Calculated properties

r²SCAN gives CoNb₄Si(211) [P4/mcc] (remark: on (211), with the saddle 2.31 eV below the gas) a r2SCAN N₂(g) dissociative chemisorption barrier of 0.00 eV. r²SCAN gives ordered TiGe₀.₇₅Si₀.₂₅(014) [P2₁/m] (remark: on (014), next to Si and Ti) a r2SCAN N₂(g) dissociative chemisorption barrier of 0.59 eV. r²SCAN gives Co₂GaTa(110) [Fm-3m] (remark: on (110), with the saddle 0.39 eV below the gas) a r2SCAN N₂(g) dissociative chemisorption barrier of 0.00 eV. r²SCAN gives chalcopyrite GeSb₂Zn(110) (remark: on (110), nearest to Ge and Zn) a r2SCAN N₂(g) dissociative chemisorption barrier of 3.68 eV and a TS energy for N₂ bond scission calculated with the r2SCAN meta-GGA of 3.680 eV. r²SCAN predicts that Co₄Ga₃Ge(110) [Im-3m] (remark: on the CoGa side of (110), next to Co and Ga) has a r2SCAN N₂(g) dissociative chemisorption barrier of 2.39 eV, a dissociation barrier of adsorbed N₂ (r2SCAN) of 2.97 eV, a TS energy for N₂ bond scission calculated with the r2SCAN meta-GGA of 2.393 eV and an EFS(N₂ dissociation, adjacent fragments, r²SCAN) of 1.12 eV. r²SCAN gives the (100) surface of Y4AlSe3 [Pm-3m] (remark: on the Y2AlSe side of (100), next to Y) a r2SCAN N₂(g) dissociative chemisorption barrier of 0.05 eV. the study of a molecule's splitting in DFT (r²SCAN, on a path from the gas that only a learned potential relaxed) gives In₃O₂Ti₉(001) [C2/m] (remark: on the Ti3In side of (001)) a r2SCAN N₂(g) dissociative chemisorption barrier of 0.00 eV.